cubic AlBa2O6Ta (No. 225)
functional: PBE
formation energy from the elements: -3.0 eV atom⁻¹

rhombohedral Al2BInP4 (No. 160)
functional: LDA
formation energy from the elements: -0.2 eV atom⁻¹